Computed values

When polar orthorhombic (Pca21) HfO2 with Mg on 3.12% of the cation sites and Ta on 6.25% of the cation sites (mechanically free, single Hf29Ta2MgO64 SQS, monodomain, long axis as 1, polarization as 3, sign of P taken from the fluorite reference) is calculated with HSE (remark: not checked against measurements), the elastic constant C44 is 97 GPa, the elastic constant C55 is 87 GPa and the elastic constant C66 is 130 GPa.
We ran LDA on non-centrosymmetric orthorhombic Pca21 ZrO2 co-substituted with N on 3.12% of the anion positions and Cl on 3.12% of the anion positions (zero external stress, Zr32O60N2Cl2 periodic cell, one domain, index 1 for the long axis and 3 for the polar axis, pointing along P relative to fluorite) (remark: not checked against measurements) and found that its elastic constant C44 is 81 GPa, its elastic constant C55 is 89 GPa and its elastic constant C66 is 122 GPa.
We ran LDA on polar orthorhombic (Pca21) Hf0.5Zr0.5O2 with Ba on 6.25% of the cation sites and compensating vacancies on 3.12% of the O sites ((001) film at 0% biaxial strain, one quasi-random Hf15Zr15Ba2O62 cell, single domain, axis 1 the long one and 3 along the polarization as counted from fluorite) (remark: not checked against measurements) and found that its elastic constant C44 is 86 GPa, its elastic constant C55 is 83 GPa and its elastic constant C66 is 108 GPa.
When polar orthorhombic (Pca21) HfO2 with Mg on 3.12% of the cation sites and W on 3.12% of the cation sites (mechanically free, single Hf30MgWO64 SQS, monodomain, long axis as 1, polarization as 3, sign of P taken from the fluorite reference) is calculated with r2SCAN+rVV10 (remark: not checked against measurements), the elastic constant C44 is 94 GPa, the elastic constant C55 is 94 GPa and the elastic constant C66 is 134 GPa.
When polar orthorhombic (Pca21) HfO2 with Ba on 6.25% of the cation sites and W on 6.25% of the cation sites (mechanically free, single Hf28Ba2W2O64 SQS, monodomain, long axis as 1, polarization as 3, sign of P taken from the fluorite reference) is calculated with HSE (remark: not checked against measurements), the elastic constant C44 is 74 GPa, the elastic constant C55 is 46 GPa and the elastic constant C66 is 82 GPa.
When polar orthorhombic (space group No. 29) Hf0.5Zr0.5O2 co-substituted with La (12.5% of cation sites) and Ti (6.25% of cation sites) plus compensating O-site vacancies (3.12% of O sites) (mechanically free, single Hf13Zr13La4Ti2O62 SQS, monodomain, long axis as 1, polarization as 3, sign of P taken from the fluorite reference) is calculated with HSE (remark: not checked against measurements), the elastic constant C44 is 65 GPa, the elastic constant C55 is 53 GPa and the elastic constant C66 is 80 GPa.
When La-doped polar orthorhombic HfO2 (Pca2₁) with La on 6.25% of cation sites and charge-compensating vacancies on 1.56% of O sites (film orientation (111), biaxial strain +3%, alloy model: one Hf30La2O63 SQS, domain state: single, tensor axes: 1 = long axis, 3 = P direction from the fluorite reference) is calculated with r2SCAN+rVV10 (remark: not checked against measurements), the elastic constant C44 is 75 GPa, the elastic constant C55 is 31 GPa and the elastic constant C66 is 78 GPa.
When polar orthorhombic (Pca21) HfO2 with S on 1.56% of the anion sites (zero external stress, Hf32O63S periodic cell, one domain, index 1 for the long axis and 3 for the polar axis, pointing along P relative to fluorite) is calculated with r2SCAN+rVV10 (remark: not checked against measurements), the elastic constant C44 is 95 GPa, the elastic constant C55 is 99 GPa and the elastic constant C66 is 138 GPa.